Calculated properties

At the r²SCAN level, FeSi-type AlPt (-0.8% biaxial strain in the (111) plane) (remark: without LO-TO splitting) shows a top zone-centre optical mode of 349 cm^-1.

According to vdW-DF-C09, PdTa3 (Pm-3n) (remark: without LO-TO splitting) has a top zone-centre optical mode of 247 cm^-1.

At the MACE-MPA-0 (machine-learned potential) level, La2ZrInO (P4/mmm) (remark: without LO-TO splitting) shows a top zone-centre optical mode of 281 cm^-1.

At the PET-OMat-S (machine-learned potential) level, BiCuLi2 (F-43m) (remark: without LO-TO splitting) shows a top zone-centre optical mode of 313 cm^-1.

According to r²SCAN, BiIn4Sb3 (P-43m) (+1.5% biaxial strain in the (001) plane) (remark: without LO-TO splitting) has a top zone-centre optical mode of 166 cm^-1.

At the GGA-PBEsol level, GeRuTa (P-6m2) (remark: without LO-TO splitting) shows a top zone-centre optical mode of 278 cm^-1.

According to PET-OMAD-S (machine-learned potential), CdPSbSn (I2_12_12_1) (remark: without LO-TO splitting) has a top zone-centre optical mode of 304 cm^-1.

At the HSE level, Ca2Ni2Zn (Immm) (+1.6% biaxial strain in the (100) plane, other dimensions held) (remark: without LO-TO splitting) shows a top zone-centre optical mode of 201 cm^-1.

At the GGA-PBEsol level, As2BrISr4 (R-3m) (remark: without LO-TO splitting) shows a top zone-centre optical mode of 184 cm^-1.

At the PET-OMat-S (machine-learned potential) level, CoCu5 (Cmmm) (on the lattice of PdCu5) (remark: without LO-TO splitting) shows a top zone-centre optical mode of 218 cm^-1.

According to PET-OMAD-S (machine-learned potential), GeHgNa2Se4 (I-42m) (remark: without LO-TO splitting) has a top zone-centre optical mode of 264 cm^-1.

At the r²SCAN level, AlGaSb2 (P2_1/m) (remark: without LO-TO splitting) shows a top zone-centre optical mode of 330 cm^-1.